First-principles data

At the rev-vdW-DF2 level, an ordered monolayer of the thiol C11H24OS (R-SH → RS* + ½ H2, R = 11-hydroxyundecyl) on bare Pt(111) (4.28 molecules per nm², 2 per cell) (remark: this kind of calculation missed its lab check; such changes were mostly too negative) shows a WF shift vs. uncoated substrate of -2.23 eV.

According to DFT-r2SCAN, Co migration by the vacancy mechanism in Ni2Al3 (P-3m1) (on Al's site, paired with a vacancy of Al) (remark: this method missed its lab check; an upper bound) has an E_a for diffusion at constant c_v of 1.02 eV.

According to r2SCAN with semicore states, an O atom (bonded to 2 In and 2 Zn at 1.90 to 2.17 Å) in amorphous In-Zn oxide (In:Zn = 1:2) (defect-free, quenched sample 4) (remark: such values missed their lab check; a learned potential made the glass) has a ¹⁷O NMR quadrupolar coupling parameter C_Q of -2.05 MHz.

According to r2SCAN-D4//rev-vdW-DF2, solid C12H37B2N5Si2 (SMILES CN(C)B(N[Si](C)(C)C)N(B(N(C)C)N(C)C)[Si](C)(C)C) (molecular crystal, space group P21/c, 4 formula units per primitive cell) (remark: the same calculation in rev-vdW-DF2 missed its lab check on differences between like compounds; melting and decomposition are ignored) has a common logarithm of the equilibrium vapor pressure in Pa at 25 °C of -0.1, a common logarithm of the equilibrium vapor pressure in Pa at 75 °C of 2.5, a common logarithm of the equilibrium vapor pressure in Pa at 125 °C of 4.4, a common logarithm of the equilibrium vapor pressure in Pa at 175 °C of 5.8 and a sublimation temperature T_sub at a vapour pressure of 1 mmHg of 340 K.